{"formula": "NaTaSeS", "sg": "P-6m2, no. 187", "xc": "DFT-LDA", "density [g/cc]": 7.237, "mean nearest-neighbour distance [Å]": 2.588, "length of lattice vector a [Å]": 3.402, "unit-cell edge length c [Å]": 14.42, "⟨d_NN⟩ (Ta site, 6-fold coordination) [Å]": 2.529}
{"formula": "TaAl", "sg": "Cmmm, no. 65", "xc": "GGA-PBEsol", "N(E) within ~0.2 eV of E_F [states/eV per atom]": 0.362}
{"formula": "Ru2CoPdSi8", "sg": "R3m, no. 160", "case": "at a pressure of 3 GPa", "xc": "WC", "N(E) within ~0.4 eV of E_F [states/eV per atom]": 0.355}
{"formula": "GaB4N5", "sg": "R3m", "xc": "r2SCAN meta-GGA", "directional harmonic mean hole mass ⟨1/m_h*⟩⁻¹ [m_e]": 0.883}